DFT results

optPBE-vdW gives the (100) surface of YTaN2O (space group Pnma) (11.4 Å film) (remark: doubtful: it includes the strain energy of another functional's geometry) a surface energy of 1.7 J/m2. r²SCAN gives a (11-20)-oriented surface of In₅P₄As (space group R-3m) (3.9 Å film) a surface energy of 0.5 J/m2. r²SCAN predicts that V_Cu⁰ in Zr₄CuC₂N (space group R-3m) (32-atom cell) has a density of states within about 0.4 eV of the Fermi level of 0.491 states/eV per atom. SevenNet-l3i5 (machine-learned potential) gives Ba₈AgAs₅ (space group I-4) a formation energy of -1.0 eV/atom.